Calculated properties

Formula; Space group; Method; Maximum sphere-projected spin moment [μB]; experimental value
Ti2VZn2; C2/m; r2SCAN; 1.55; -
hexagonal FeZr₃Sc₃Te₂; P6̄2m; r2SCAN; 1.99; -
VCr2; Cmcm; r2SCAN; 2.22; -
tetragonal AlSc; P4/mmm; r2SCAN; 0.25; -
rock-salt manganese mononitride; -; r2SCAN; 3.30; MnN (θ, tetragonally distorted rocksalt, I4/mmm): ordered moment 3.3 μB (for Mn, 298 K, neutron powder diffraction)
triclinic ordered NaHg₀.₅Zn₀.₅F₄; P1̄; r2SCAN; 0.33; -
triclinic PuCu₂O₆; P1̄; r2SCAN+U+rVV10; 1.01; -
tetragonal Ga₂Pt₄CrSc; P4/mmm; r2SCAN; 3.31; -
tetragonal FeMnCaAs₂; I4̄m2; r2SCAN; 3.52; -
trigonal Ru₂MnBa₃O₉; P3̄m1; r2SCAN+U; 4.10; -
Na3US4; Cmmm; r2SCAN; 1.18; -
A-type gadolinium sesquioxide; -; r2SCAN; 6.84; -